Computed values

r2SCAN gives a vacancy on the Si site near the interface of the HfO$_2$/SiO$_2$ layers on Si(001) (on the Si side, 1.7 Å from interface 1 (SiO$_2$ on the top (001) face of Si), site with 4 Si nearest neighbors) (remark: one site in one model; one charge is only metastable; includes a wider rearrangement of the stack; not converged with the cell's size; the same calculation in HSE06 missed its lab check) a (-1/-2) charge transition level above the Si VBM of 0.93 eV. HSE06 gives the Si-Si + S complex at a regular bond near the Si$_4$O$_5$N$_2$/Si(001) interface (a-Si$_4$O$_5$N$_2$ side of interface 2, d = 0.1 Å) (remark: one site in one model; one charge is only metastable; the passivant doesn't stay bonded at the defect; includes a wider rearrangement of the stack; this method missed its lab check) a (0/-1) charge transition level above the Si VBM of 2.13 eV and a (0/-2) charge transition level above the Si VBM of 1.57 eV. HISS gives an N vacancy near the interface of Si3N4 on Si(111) (5.4 Å into the amorphous Si3N4 from interface 1, at a site bonded to 3 Si) (remark: one site in one model; a metastable level in HSE06; the defect moves or rebonds away from this site; the same calculation in HSE06 missed its lab check) a (0/-1) charge transition level above the Si VBM of 0.14 eV. HISS gives O_i near the interfaces of Hf$_{0.5}$Zr$_{0.5}$O$_2$ with a SiO$_2$ interlayer on Si(001) (1.5 Å into the amorphous SiO2 from interface 3, the second interface of SiO2 with Hf0.5Zr0.5O2, bonded to 1 O + 1 Si at charge 0, bonded to 2 Si at charge -2) (remark: one site in one model; one charge is only metastable; not converged with the cell's size; the same calculation in HSE06 missed its lab check) a (0/-2) charge transition level above the Si VBM of -0.62 eV and a (-1/-2) charge transition level above the Si VBM of -1.28 eV.